Simulation summary

Ni3 W1 Zn2 (P4/mmm), (1 1 0) surface plane, t_film = 5.6 Å
functional: DFT (PBEsol)
surface energy γ: 2.42 J/m2

RaGa2SiSe6 (P1), neutral H interstitial, 30-atom cell
functional: r2SCAN0
theoretical gap between the highest occupied and lowest unoccupied levels: 2.635 eV
total spin magnetic moment of the cell: 1 μ_B
highest spin moment of any atom: 0.227 μ_B

C40 TaSi2 (P6422)
functional: r2SCAN meta-GGA
electronic DOS in a window of about ±0.4 eV centered on the Fermi energy: 0.289 states/eV per atom

D0c Pt₃Al, palladium substituting for aluminum, 1 out of 8
functional: PBEsol+DMFT
maximum PM-phase persistent d-shell moment: 0.072 μ_B
largest equal-time local magnetic moment of any d shell: 0.765 μ_B